Calculated properties

CaTiAu2Ge in I-4m2 | PET-OMat-S (machine-learned potential) (remark: without LO-TO splitting) | ω_max(Γ): 228 1/cm
ordered Hf2Ga0.5Al0.5N in #187, using the Ti4GaAlN2 cell parameters | r²SCAN | density of electronic states g(E) within roughly 0.2 eV on either side of the Fermi level: 0.284 states/eV per atom
ordered Ba1.5Sr0.5ZnS3 in #8 | GGA-PBEsol | formation energy per atom: -1.55 eV atom⁻¹
KBaRu2O6 in Pmmm | PBEsol+DMFT | maximum PM-phase persistent d-shell moment: 1.080 μ_B | max. instantaneous d moment: 1.874 μ_B | mass enhancement m*/m: 2.195
CuGaC4P3N in #160 | r2SCAN+D3(BJ)-ATM (remark: doubtful) | electron band mass: 1.20 m0
Na2MnSnS4 in #82, under biaxial strain of +2% in the (001) plane | PET-OMat-S (machine-learned potential) | average volume per atom: 26.0 Å3/atom
Mg2STe in P3m1 | GGA-PBEsol | lowest ω_opt(Γ) (< 0 if imaginary): 60.08 1/cm | isotropic average of the lattice thermal conductivity tensor at 300 K: 8.521 W/m-K | lattice thermal conductivity perpendicular to the c axis at 300 K: 9.382 W/m-K | phonon thermal conductivity along the c-axis at 300 K: 6.800 W/m-K | average lattice thermal conductivity of the isotopically pure crystal at 300 K: 8.826 W/m-K
TiCoNi in #74 | PBEsol+SOC | density of electronic states g(E) within roughly 0.4 eV on either side of the Fermi level: 1.402 states/eV per atom | largest local spin magnetic moment μ_spin: 0.545 μ_B | max. abs. orbital moment on a single atom: 0.037 μ_B